Computed values

## Li5TeI3 [P-3m1], (0001) surface, another cut
r²SCAN+rVV10 results
surface energy γ: 0.08 J/m²

## GdLu2Cd3 [Cmmm]
r²SCAN results
volume per atom: 25.0 A^3/atom

## MgErNaCl6 [#43], element: Na, temperature: 600, vacancies: 2
PET-OMat corrected by r²SCAN+rVV10, by classical dynamics results
remark: an upper limit
log₁₀ D*(Na) (value or upper bound, 600 K, 2% Na vacancies, MD with a DFT-corrected MLIP): -6.71 cm²/s
log₁₀ σ_Na (ionic, 600 K, 2% of Na sites vacant, value or upper limit): -2.43 log₁₀ of S/cm

## (10-11) SnPtSc surface [#189]
r²SCAN results
surface energy γ: 1.18 J/m²

## BeO2H2 [#36]
HSE06 results
calculated E_gap: 6.22 eV

## Na2PbF6 [Immm], (110) surface
DD-RSH-CAM, with the vacuum from r²SCAN+rVV10 results
DD-RSH-CAM ionization potential: 13.10 eV
DD-RSH-CAM electron affinity: 5.45 eV

## Eu2O2Br [#139]
r²SCAN results
formation enthalpy: -2.99 eV per atom

## Cu2IrRh [#166]
r²SCAN results
total magnetic moment per atom: 0.00 Bohr magnetons per atom

## (111) OsNb2B2 surface [#128]
r²SCAN results
surface energy γ: 3.06 J/m²

## (10-10) 2H-InCuO2 surface, against: TiO2
HSE06, with the vacuum from r²SCAN+rVV10 results
HSE06 depth of the valence band maximum below the vacuum level: 5.86 eV
EA (HSE06): 4.13 eV

## BN: monolayer hexagonal BN with 2 B and 2 O added, and 1 N removed, structure 5ade3f
r²SCAN results
ΔE vs. initial structure: -0.33 eV

## CoNaS2 [#164]
r²SCAN+rVV10 results
density ρ: 3.80 g/cm3
decomposition energy (negative if stable): -37 meV/atom
cohesive energy of the solid: 3.92 eV per atom